First-principles data

Task: estimate the r²SCAN result for rhombohedral CoCO₃ (R3̄c, no. 167) (uniaxially strained by +3% along [0001]).
Answer: total magnetic moment per atom 0.00 μB/atom